Computed values

r²SCAN+rVV10//rev-vdW-DF2 predicts that cyclo[CCHCHCHCHCH] adsorbed on Ni(111) (remark: the same calculation in rev-vdW-DF2 missed its lab check) has a formation energy w.r.t. CH4(g) + H2(g) of 6.70 eV.
DFT (r2SCAN) predicts that H_i near the SiO2/Si0.75Ge0.25(001) interface, Si0.75Ge0.25 coherently strained to Si (5.4 Å into the amorphous SiO2 from interface 1, bonded to 1 O at charge +1, bonded to 1 Si at charge -1, Fermi level at the VBM of Si0.75Ge0.25, against H2 molecules) (remark: one site in one model; its depth differs with its charge; not checked against measurements) has a formation energy (q = -1) of 2.16 eV.